Computed values

At the rev-vdW-DF2 level, CoCp2 adsorbed on bare θ-TaN(0001), ending in Ta (intact molecule, surface coverage 1.12 nm^-2) (remark: partly dissociated, with a bond stretched by over 18%; the surface is metastable, as it has a lower form) shows a length of the shortest adsorbate-to-surface Co-Ta bond of 2.40 angstrom.